When BeHgZn2Se4 (R3m, #160) is calculated with PET-OMAD-S (machine-learned potential), the B_0 is 60 GPa.